First-principles data

crystal & system & functional & remark & ¹¹⁵In quadrupolar coupling constant C_Q [MHz] & quadrupolar asymmetry \\
\hline
non-crystalline InGaZnO$_4$ & In atom (bonded to 5 O; to 4 O without the defect; 3.03 Å from the defect) at an O vacancy holding two H (charge +2; as one H on metal and a hydroxyl; the missing O was bonded to 2 In and 1 Ga; nearest metals Ga at 1.8 Å, In at 2.1 Å, In at 3.0 Å, Ga at 3.7 Å and Ga at 3.7 Å) & r2SCAN & such values missed their lab check, which had only other elements; a learned potential made the glass & 271 & 0.40 \\